First-principles data

| crystal | space group | functional | result |
|---|---|---|---|
| CuSn3As5 | P1 | r²SCAN+rVV10 | energy of formation -0.06 eV per atom |
| MgMnNi2 | Fm-3m | r²SCAN | shear modulus 78 GPa; Young's modulus 194 GPa |
| AgRuO(PO4) | C2/c | r²SCAN+rVV10 | largest atomic moment 0.69 μB; magnetisation 0.00 T; lead of parallel spins over the best other order -98 meV per magnetic atom |
| Tc2Nb4O17 | P321 | r²SCAN | calculated least direct gap 2.26 eV |